Within PBEsol, La:Hf0.5Zr0.5O2 in the antipolar Pbca phase, 6.25 cation% La, with compensating V_O on 1.56% of O sites (clamped to the polar phase's (001) plane at -3% biaxial strain, in its own lowest orientation, one quasi-random Hf15Zr15La2O63 cell) (remark: not checked against measurements) is found to have an energy relative to the polar Pca21 film of -71.0 meV per formula unit. monoclinic (P21/c) HfO2 with Al on 6.25% of the cation sites and compensating vacancies on 1.56% of the O sites (clamped to the polar phase's (001) plane at 0% biaxial strain, in its own lowest orientation, one quasi-random Hf30Al2O63 cell) was studied in PBEsol (remark: not checked against measurements), where its energy relative to the polar Pca21 film equals -46.5 meV per formula unit. Within r²SCAN, polar orthorhombic (Pca21) Hf0.5Zr0.5O2 with Mg on 3.12% of the cation sites and compensating vacancies on 1.56% of the O sites (clamped to the polar phase's (111) plane at -1% biaxial strain, in its own lowest orientation, one quasi-random Zr16Hf15MgO63 cell) (remark: not checked against measurements) is found to have an energy relative to the polar Pca21 film of 0.0 meV per formula unit. Within LDA, monoclinic P21/c Hf0.5Zr0.5O2 with 6.25% cation-site Y doping and 1.56% of O sites vacant for charge compensation (clamped to the polar phase's (001) plane at +2% biaxial strain, in its own lowest orientation, one quasi-random Hf15Zr15Y2O63 cell) (remark: not checked against measurements) is found to have an energy relative to the polar Pca21 film of -65.3 meV per formula unit. polar orthorhombic (Pca21) ZrO2 with Ce on 6.25% of the cation sites (clamped to the polar phase's (001) plane at -2% biaxial strain, in its own lowest orientation, one quasi-random Zr30Ce2O64 cell) was studied in LDA (remark: not checked against measurements), where its energy relative to the polar Pca21 film equals -24.6 meV per formula unit. Within r²SCAN, tetragonal (P42/nmc) ZrO2 with Gd on 6.25% of the cation sites and compensating vacancies on 1.56% of the O sites (clamped to the polar phase's (111) plane at +2% biaxial strain, in its own lowest orientation, one quasi-random Zr30Gd2O63 cell) (remark: the same calculation in r2SCAN+rVV10 missed its lab check; the tetragonal cell is distorted, and is tetragonal only on average) is found to have an energy relative to the polar Pca21 film of -4.5 meV per formula unit. the tetragonal (P42/nmc) phase of HfO2 doped with Ca on 3.12% of cation sites, with 1.56% of the O sites vacant for charge compensation (clamped to the polar phase's (001) plane at -1% biaxial strain, in its own lowest orientation, one quasi-random Hf31CaO63 cell) was studied in LDA (remark: the same calculation in r2SCAN+rVV10 missed its lab check), where its energy relative to the polar Pca21 film equals 48.4 meV per formula unit. polar orthorhombic ZrO2 (space group Pca2₁) (clamped to the polar phase's (111) plane at -1% biaxial strain, in its own lowest orientation) was studied in PBEsol (remark: not checked against measurements), where its energy relative to the polar Pca21 film equals -0.1 meV per formula unit. Sc:ZrO2 in the antipolar Pbca phase, 6.25 cation% Sc, with compensating V_O on 1.56% of O sites (clamped to the polar phase's (111) plane at +2% biaxial strain, in its own lowest orientation, one quasi-random Zr30Sc2O63 cell) was studied in HSE06 on r2SCAN+rVV10 geometries (remark: not checked against measurements), where its energy relative to the polar Pca21 film equals 6.0 meV per formula unit. monoclinic P21/c ZrO2 with 6.25% cation-site Al doping and 1.56% of O sites vacant for charge compensation (clamped to the polar phase's (111) plane at +2% biaxial strain, in its own lowest orientation, one quasi-random Zr30Al2O63 cell) was studied in r2SCAN+rVV10 (remark: not checked against measurements; the polar phase is strongly distorted), where its energy relative to the polar Pca21 film equals 12.9 meV per formula unit. Within r²SCAN, charge-compensated Sr-doped HfO2, space group Pbcn (No. 60), 3.12% cation-site doping, 1.56% of O sites vacant (clamped to the polar phase's (001) plane at -3% biaxial strain, in its own lowest orientation, one quasi-random Hf31SrO63 cell) (remark: not checked against measurements) is found to have an energy relative to the polar Pca21 film of -25.2 meV per formula unit. Within HSE06 on r2SCAN+rVV10 geometries, polar o-Hf0.5Zr0.5O2 with 6.25% of the cations replaced by Ga and 1.56% of the O sites left vacant as compensation (clamped to the polar phase's (111) plane at 0% biaxial strain, in its own lowest orientation, one quasi-random Hf15Zr15Ga2O63 cell) (remark: not checked against measurements) is found to have an energy relative to the polar Pca21 film of 0.0 meV per formula unit. Within r²SCAN, polar orthorhombic (Pca21) ZrO2 with Ba on 3.12% of the cation sites and compensating vacancies on 1.56% of the O sites (clamped to the polar phase's (111) plane at 0% biaxial strain, in its own lowest orientation, one quasi-random Zr31BaO63 cell) (remark: not checked against measurements) is found to have an energy relative to the polar Pca21 film of 0.0 meV per formula unit. the non-polar Pbcn phase of HfO2 with 6.25% of the cations replaced by Ti (clamped to the polar phase's (111) plane at +3% biaxial strain, in its own lowest orientation, one quasi-random Hf30Ti2O64 cell) was studied in HSE06 on r2SCAN+rVV10 geometries (remark: not checked against measurements), where its energy relative to the polar Pca21 film equals -31.7 meV per formula unit. antipolar orthorhombic (Pbca) HfO2 with Mg on 3.12% of the cation sites and compensating vacancies on 1.56% of the O sites (clamped to the polar phase's (111) plane at 0% biaxial strain, in its own lowest orientation, one quasi-random Hf31MgO63 cell) was studied in r2SCAN+rVV10 (remark: not checked against measurements), where its energy relative to the polar Pca21 film equals -15.1 meV per formula unit. Within r2SCAN+rVV10, antipolar orthorhombic (Pbca) ZrO2 with Ti on 6.25% of the cation sites (clamped to the polar phase's (001) plane at -1% biaxial strain, in its own lowest orientation, one quasi-random Zr30Ti2O64 cell) (remark: not checked against measurements) is found to have an energy relative to the polar Pca21 film of -16.6 meV per formula unit. Within PBEsol, tetragonal (P42/nmc) HfO2 (clamped to the polar phase's (111) plane at -1% biaxial strain, in its own lowest orientation) (remark: the same calculation in r2SCAN+rVV10 missed its lab check) is found to have an energy relative to the polar Pca21 film of 71.5 meV per formula unit. antipolar orthorhombic (Pbca) Hf0.5Zr0.5O2 with Gd on 6.25% of the cation sites and compensating vacancies on 1.56% of the O sites (clamped to the polar phase's (001) plane at +1% biaxial strain, in its own lowest orientation, one quasi-random Hf15Zr15Gd2O63 cell) was studied in r2SCAN+rVV10 (remark: not checked against measurements), where its energy relative to the polar Pca21 film equals -15.6 meV per formula unit. HfO2 (Pca2₁) doped with Ce at 6.25% of the cation sublattice (clamped to the polar phase's (001) plane at -2% biaxial strain, in its own lowest orientation, one quasi-random Hf30Ce2O64 cell) was studied in r²SCAN (remark: not checked against measurements), where its energy relative to the polar Pca21 film equals -23.1 meV per formula unit. Within r²SCAN, Sc:Hf0.5Zr0.5O2 in the antipolar Pbca phase, 6.25 cation% Sc, with compensating V_O on 1.56% of O sites (clamped to the polar phase's (111) plane at -3% biaxial strain, in its own lowest orientation, one quasi-random Hf15Zr15Sc2O63 cell) (remark: not checked against measurements) is found to have an energy relative to the polar Pca21 film of -16.5 meV per formula unit. Within LDA, ZrO2 (Pca2₁) doped with Ge at 6.25% of the cation sublattice (clamped to the polar phase's (001) plane at +2% biaxial strain, in its own lowest orientation, one quasi-random Zr30Ge2O64 cell) (remark: not checked against measurements) is found to have an energy relative to the polar Pca21 film of -9.5 meV per formula unit. antipolar orthorhombic (Pbca) Hf0.5Zr0.5O2 with Ce on 6.25% of the cation sites (clamped to the polar phase's (111) plane at -3% biaxial strain, in its own lowest orientation, one quasi-random Hf15Zr15Ce2O64 cell) was studied in PBEsol (remark: not checked against measurements), where its energy relative to the polar Pca21 film equals -11.1 meV per formula unit. Within HSE06 on r2SCAN+rVV10 geometries, monoclinic (P21/c) ZrO2 with Ca on 3.12% of the cation sites and compensating vacancies on 1.56% of the O sites (clamped to the polar phase's (001) plane at +3% biaxial strain, in its own lowest orientation, one quasi-random Zr31CaO63 cell) (remark: not checked against measurements) is found to have an energy relative to the polar Pca21 film of -121.2 meV per formula unit. monoclinic (P21/c) Hf0.5Zr0.5O2 with Ca on 3.12% of the cation sites and compensating vacancies on 1.56% of the O sites (clamped to the polar phase's (111) plane at +2% biaxial strain, in its own lowest orientation, one quasi-random Zr16Hf15CaO63 cell) was studied in r²SCAN (remark: not checked against measurements), where its energy relative to the polar Pca21 film equals -10.8 meV per formula unit. Hf0.5Zr0.5O2 (T phase, P42/nmc symmetry) (clamped to the polar phase's (111) plane at -3% biaxial strain, in its own lowest orientation, one quasi-random Hf16Zr16O64 cell) was studied in r²SCAN (remark: the same calculation in r2SCAN+rVV10 missed its lab check; the tetragonal cell is distorted, and is tetragonal only on average), where its energy relative to the polar Pca21 film equals -33.0 meV per formula unit. polar o-ZrO2 with 6.25% of the cations replaced by Y and 1.56% of the O sites left vacant as compensation (clamped to the polar phase's (111) plane at -3% biaxial strain, in its own lowest orientation, one quasi-random Zr30Y2O63 cell) was studied in HSE06 on r2SCAN+rVV10 geometries (remark: not checked against measurements), where its energy relative to the polar Pca21 film equals -1.2 meV per formula unit. Within r2SCAN+rVV10, the tetragonal (P42/nmc) phase of Hf0.5Zr0.5O2 doped with Al on 6.25% of cation sites, with 1.56% of the O sites vacant for charge compensation (clamped to the polar phase's (111) plane at 0% biaxial strain, in its own lowest orientation, one quasi-random Hf15Zr15Al2O63 cell) (remark: this method missed its lab check; the tetragonal cell is distorted, and is tetragonal only on average) is found to have an energy relative to the polar Pca21 film of 15.8 meV per formula unit. yttrium and niobium co-doped ZrO2, monoclinic P21/c polymorph, 6.25% and 6.25% of cation sites respectively (clamped to the polar phase's (001) plane at -2% biaxial strain, in its own lowest orientation, one quasi-random Zr28Y2Nb2O64 cell) was studied in r2SCAN+rVV10 (remark: not checked against measurements), where its energy relative to the polar Pca21 film equals -19.9 meV per formula unit. Within PBEsol, monoclinic P21/c Hf0.5Zr0.5O2 doped with 6.25% Ge on the cation sites (clamped to the polar phase's (001) plane at -2% biaxial strain, in its own lowest orientation, one quasi-random Hf15Zr15Ge2O64 cell) (remark: not checked against measurements) is found to have an energy relative to the polar Pca21 film of -48.8 meV per formula unit. Within HSE06 on r2SCAN+rVV10 geometries, the tetragonal (P42/nmc) phase of ZrO2 doped with Sr on 3.12% of cation sites, with 1.56% of the O sites vacant for charge compensation (clamped to the polar phase's (001) plane at 0% biaxial strain, in its own lowest orientation, one quasi-random Zr31SrO63 cell) (remark: the same calculation in r2SCAN+rVV10 missed its lab check) is found to have an energy relative to the polar Pca21 film of 28.8 meV per formula unit. Si-doped t-HfO2 (P42/nmc, 6.25% Si on cation sites) (clamped to the polar phase's (111) plane at -1% biaxial strain, in its own lowest orientation, one quasi-random Hf30Si2O64 cell) was studied in LDA (remark: the same calculation in r2SCAN+rVV10 missed its lab check; the tetragonal cell is distorted, and is tetragonal only on average), where its energy relative to the polar Pca21 film equals -28.9 meV per formula unit. baddeleyite-type (P21/c) HfO2 with 1.56% of O sites left empty and no charge compensation of the vacancies (clamped to the polar phase's (111) plane at 0% biaxial strain, in its own lowest orientation, Hf32O63 cell) was studied in LDA (remark: not checked against measurements; the monoclinic phase is strongly distorted), where its energy relative to the polar Pca21 film equals 62.4 meV per formula unit.